Simulation summary

| compound | case | method | remark | quadrupole coupling C_Q of ¹⁷O [MHz] |
|---|---|---|---|---|
| a-In–Ga–Zn–O with cation ratio In:Ga:Zn = 1:3:6 | O atom (bonded to 1 In, 1 Ga and 1 Zn at 1.83 to 2.18 Å), pristine structure from quench run 3 | HSE06 on r2SCAN geometries | such values missed their lab check; a learned potential made the glass | 5.45 |
| InGaZnO4 (amorphous) | O atom (bonded to 2 In and 1 Zn; 3.98 Å from the defect) at an O vacancy holding one H (charge -1; as H on metal; the missing O was bonded to 3 In and 1 Zn; nearest metals In at 2.1 Å, Zn at 2.3 Å, In at 2.5 Å, In at 2.8 Å and Ga at 3.0 Å) | HSE06 on r2SCAN geometries | such values missed their lab check; a learned potential made the glass; it may ionize in a larger cell; metals trap two of the electrons, and in HSE06 such forms are almost never as stable as charge +1; includes a lasting rearrangement of the glass | 5.51 |
| amorphous In-Ga-Zn oxide (In:Ga:Zn = 4:1:1) | O atom (bonded to 3 In and 1 Zn; 2.72 Å from the defect) at interstitial H (charge +1; as a hydroxyl; nearest metals In at 2.7 Å, Ga at 2.7 Å, In at 2.7 Å, In at 2.8 Å and In at 2.9 Å) | HSE06 on r2SCAN geometries | such values missed their lab check; a learned potential made the glass | 1.23 |
| a-In–Ga–Zn–O with cation ratio In:Ga:Zn = 1:3:2 | O atom (bonded to 1 In and 2 Ga at 1.80 to 2.08 Å), pristine structure from quench run 4 | LAK on r2SCAN geometries | such values missed their lab check; a learned potential made the glass | 4.55 |